Calculated properties

gas-phase reaction Sn(OEt)2 → Sn(OH)(OEt) + C2H4 by transition-state theory on PBE0-D3(BJ) (remark: not checked against measurements) -> log10 of the high-pressure-limit unimolecular rate constant k∞ in s⁻¹ at 200 °C -14.9, log10 of the high-pressure-limit unimolecular rate constant k∞ in s⁻¹ at 300 °C -9.8, log10 of the high-pressure-limit unimolecular rate constant k∞ in s⁻¹ at 400 °C -6.3
reaction of [Ga(OH)₃(NH₂)]⁻ with H₂O₂ in water to give [Ga(OH)₃(OOH)]⁻ and NH₃, purely implicit solvation in pure water, undissociated molecules at 1 M by r2SCAN-D4/SMD//B3LYP-D4 (remark: checked against only a few measurements) -> ΔG_rxn at 25 °C -51.4 kJ mol⁻¹
wurtzite AlN doped with 16.7% La on the cation sites, (0001) film, +3% biaxial strain, one Al₄₀La₈N₄₈ SQS by DFT (PBEsol) (remark: not checked against measurements) -> lattice constant a 3.348 angstrom, unit-cell edge c 5.069 angstrom
Σ3(110)/(114)[11̄0] asymmetric tilt GB in diamond cubic C by DFT (PBEsol) (remark: not checked against measurements; may depend on the cell's size) -> separation energy 8.82 J m-2
bare W(110) slab, trimethylaluminium adsorbed on a full inhibitor layer of bis(dimethylamino)dimethylsilane (bound by SiMe2(NMe2)2 → SiC4H12N* + C2H6N*; 1.3 per nm²), 1.48 nm² periodic slab model by r2SCAN+rVV10 (remark: not checked against measurements) -> molecular ΔE_ads (negative for binding) -0.56 eV
amorphous Ga-Zn-O with Ga:Zn = 1:2, Zn atom (bonded to 4 O; 3.27 Å from the defect) at interstitial H (charge +1; as a hydroxyl; nearest metals Zn at 2.5 Å, Zn at 2.5 Å, Zn at 2.7 Å, Zn at 2.9 Å and Zn at 3.2 Å) by r2SCAN meta-GGA (remark: such values missed their lab check; a learned potential made the glass; includes a lasting rearrangement of the glass) -> ⁶⁷Zn NMR quadrupolar coupling parameter C_Q -32.4 MHz, asymmetry parameter η of the electric field gradient tensor 0.62
In at the Σ9 (221)[1-10] symmetric tilt grain boundary in bcc Mo, substituting for Mo 2.3 Å from the boundary plane, one solute atom per 0.89 nm² by r2SCAN meta-GGA (remark: this method missed its lab check) -> segregation energy relative to a substitutional site in bulk Mo (negative = favorable segregation) -0.64 eV
adsorbed SiCl₃CH₃ on Si-terminated tetragonal MoSi₂(112) by detailed balance with unit sticking on rev-vdW-DF2 (remark: this method missed its lab check on binding energies) -> log₁₀ of the desorption rate coefficient in s⁻¹ at 200 °C 12.0, log₁₀ of the desorption rate coefficient in s⁻¹ at 300 °C 12.6, log₁₀ of the desorption rate coefficient in s⁻¹ at 400 °C 13.0
zinc-blende BP, H at an interstitial site, in the q = +1 charge state by r2SCAN meta-GGA (remark: its structure depends on the supercell's size) -> minimum hydrogen–boron separation r_min 1.29 angstrom, minimum hydrogen–phosphorus separation r_min 1.47 angstrom, d(H–P) for the 2nd closest P atom 2.20 angstrom, d(H–B) for the 2nd closest B atom 2.47 angstrom, 3rd shortest H–B interatomic distance 2.49 angstrom
β-Si3N4 in P63/m, Ir on Si's site by HSE06 hybrid DFT -> shortest Ir–N bond length, q = +1 1.81 angstrom, off-center distance of the Ir dopant, charge state +1 0.29 angstrom, shortest Ir–N bond length, q = 0 1.86 angstrom, off-center distance of the Ir dopant, charge state 0 0.37 angstrom, shortest Ir–N bond length, q = -1 1.94 angstrom, off-center distance of the Ir dopant, charge state -1 0.34 angstrom
gas-phase reaction Hf(CH3O)(MeCp)2(CH3) + cyclo[NHSiH2NHSiH2] → Hf(cyclo[NSiH2NHSiH2])(CH3O)(MeCp)2 + CH4, second reactant: a molecular model of a silazane ring of two Si; surface modeled: silicon nitride by ωB97M-V//ωB97X-D3(BJ) -> Eckart tunneling correction factor for the highest transition state at 100 °C 2.3, Eckart tunneling correction factor for the highest transition state at 200 °C 1.7, Eckart tunneling correction factor for the highest transition state at 300 °C 1.4, Eckart tunneling correction factor for the highest transition state at 400 °C 1.3
GaN, substitutional B on the Ga site adjacent to H at an interstitial site, charge +1, atom: B with 3 N at 1.52 Å, part of the defect by PBEsol ΔSCF on r2SCAN geometries (remark: such values missed their lab check, which had only other elements) -> B 1s XPS chemical shift vs. B on the Ga site (q = 0) 0.25 eV